Calculated properties

| crystal | space group | system | experiment | functional | formation energy [eV per atom] |
|---|---|---|---|---|---|
| AcScO3 | R-3c | - | - | r2SCAN | -3.8 |
| Cs₃CdH₅ | I4/mcm | - | - | r²SCAN+rVV10 | -0.3 |
| rock-salt YAs | Fm-3m | - | formation enthalpy -77.4 kcal/mol (NaCl structure) | PBE | -1.6 |
| LaCoSi3O9 | P-6c2 | - | - | r2SCAN | -2.8 |
| arsenopyrite-type cobalt diantimonide | - | - | formation enthalpy -13 kcal/mol (single crystal, 298 K) | r2SCAN | -0.1 |
| Re₂RuOs₂ | Ama2 | - | - | PBEsol | -0.1 |
| PdTlPbBi | Cmc2₁ | no spin | - | r²SCAN+rVV10 | -0.1 |
| Sn₂GeS₆ | P3̄1m | - | - | r²SCAN+rVV10 | -0.4 |